DFT results

| compound | symmetry | case | functional | remark | result | observed |
|---|---|---|---|---|---|---|
| Sc2RhGa3 | P63/mmc | (10-10) surface, 9.1 Å film | HSE12s | - | WF 3.56 eV | - |
| Al₂In₃P₃Sb₂ | No. 8 | neutral antimony on the aluminum site (next to 4 P), 30-site supercell, all Δμ = 0 relative to the elemental phases | GGA-PBEsol | - | E_form 1.50 eV | - |
| fcc Ni(110) | - | film thickness 4.9 Å | r²SCAN | - | WF 4.27 eV | work function 5.04 eV (fcc, single crystal, (110) face, photoemission) |
| TiZr₃Hf₃N₈ | No. 166 | neutral titanium on the hafnium site, 30-site supercell, all Δμ = 0 relative to the elemental phases | r2SCAN+SOC | doubtful: it includes the strain energy of another functional's geometry | E_form 0.48 eV | - |
| hexagonal La₂O₂S(112̄0) | - | film thickness 4.0 Å | r²SCAN | - | electron affinity χ 1.52 eV | - |
| RhMnCl₆ | No. 5 | nanosheet, 1L nanosheet | r²SCAN | - | electron affinity χ 6.46 eV | - |
| Ni3In | P63/mmc | Ag substituting for Ni, 16.7% Ag | WC | - | maximum spin magnetic moment on a single atom 0.000 μ_B | - |
| NiRu₃Y₄(100) | No. 139 | film thickness 4.7 Å | HSE | - | WF 2.77 eV | - |
| Au₂Ni | - | (001)-cut slab, about 13 Å thick, with copper in place of the outermost gold | r²SCAN | - | density of states N(E) averaged over approximately EF ± 0.2 eV 0.612 states/eV per atom; near-EF spin polarization -51.01 %; maximum spin magnetic moment on a single atom 0.689 μ_B | - |
| Ru₄Zr₅Hf | No. 123 | - | r²SCAN | - | formation energy -0.57 eV/atom | - |
| YIn6 | P4/nbm | (100) surface, 9.8 Å film | HISS | - | WF 4.02 eV | - |
| AlCu₂Ti₃ | No. 123 | neutral hydrogen interstitial defect, simulation box of 24 atoms | TPSS | - | density of states N(E) averaged over approximately EF ± 0.4 eV 1.004 states/eV per atom | - |
| hexagonal perovskite CoRbCl₃(112̄0) | No. 194 | film thickness 6.9 Å | GGA-PBEsol | - | density of states N(E) averaged over approximately EF ± 0.2 eV 0.849 states/eV per atom; near-EF spin polarization -99.30 %; maximum spin magnetic moment on a single atom 2.446 μ_B | - |
| Mn₃K₂S₄ | No. 13 | - | r2SCANh | not the ground state | theoretical largest spacing between adjacent energy levels near the Fermi level 2.287 eV; theoretical ε(lowest unoccupied) − ε(highest occupied) 2.287 eV; maximum spin magnetic moment on a single atom 4.454 μ_B | - |
| AlFe₃Ge(101̄1) | No. 166 | film thickness 8.4 Å | HISS | doubtful | WF 4.33 eV | - |
| CdCu₂SiSe₃Te(010) | No. 8 | film thickness 8.2 Å | HSE | - | average nearest-neighbor distance 2.367 Å; separation of the film's two opposite outermost atomic planes 8.186 Å; min. internuclear distance 2.210 Å | - |
| CoNi3Cu2 | P3m1 | - | r2SCAN+rVV10 | doubtful: it includes the strain energy of another functional's geometry | formation energy 0.02 eV/atom | - |
| Cd₃Pb₄S₇ | No. 8 | neutral cadmium on the lead site (site 3 of 4), 42-site supercell, all Δμ = 0 relative to the elemental phases | r2SCAN+rVV10 | doubtful: it includes the strain energy of another functional's geometry | E_form 0.02 eV | - |
| ZrCuSiP | P4/nmm | - | LDA | doubtful | density of states N(E) averaged over approximately EF ± 0.4 eV 0.178 states/eV per atom | - |
| NiCo₂PdGe₂ | No. 156 | - | HSE | doubtful: it includes the strain energy of another functional's geometry | formation energy -0.21 eV/atom | - |
| VMnNi14 | P4/mmm | - | v2-sregTM | doubtful | density of states N(E) averaged over approximately EF ± 0.4 eV 1.193 states/eV per atom; near-EF spin polarization -37.93 %; maximum spin magnetic moment on a single atom 3.140 μ_B | - |
| CuNi₇Co₆ | No. 156 | silver dopant on a nickel site (site 6 of 7), Ag doping level: 14.3% | AM05 | - | density of states N(E) averaged over approximately EF ± 0.4 eV 1.111 states/eV per atom; near-EF spin polarization -63.57 %; maximum spin magnetic moment on a single atom 1.706 μ_B | - |
| Sn₂In₃Mg | - | (010)-cut slab, slab thickness of about 14 Å, indexed in the ordered cell, Sn atoms nearest the surface replaced with Ga | LDA | doubtful | density of states N(E) averaged over approximately EF ± 0.2 eV 0.483 states/eV per atom | - |
| SnFe₃Mg₂ | No. 166 | lead dopant on a magnesium site, 1 out of 8 | r²SCAN | - | density of states N(E) averaged over approximately EF ± 0.4 eV 0.696 states/eV per atom; near-EF spin polarization -48.43 %; total magnetization of the cell 28.27 μ_B; maximum spin magnetic moment on a single atom 2.629 μ_B | - |